r²SCAN run on SrMg2ZnGe (I4mm) finished: DOS at EF = 0.30 per eV per atom
r²SCAN run on monoclinic Ga1 La8 Sn2 (C2/m), 119Sn Mössbauer spectrum finished: isomer shift (IS) at the Sn site relative to CaSnO3 or SnO2 = 1.83 mm/s, quadrupole splitting (QS) at the Sn site = 0.43 mm/s, main component Vzz of the EFG tensor at Sn = -4.65 ×10²¹ V/m², EFG asymmetry (Sn) = 0.84
r²SCAN run on Ba2Pd5In4 (Fmmm) finished: real part of the relative permittivity at 633 nm = -6.4, imaginary part of the dielectric constant at a wavelength of 633 nm = 11
r²SCAN run on V2Rh6Ir (C2/m) finished: maximum ρλ over the transport axes = 11.7 ×10⁻¹⁶ Ω m²